First-principles data

Calculations on In2AlP2As (I4/mmm) with BEEF-vdW yield a volume of 21 A^3/atom.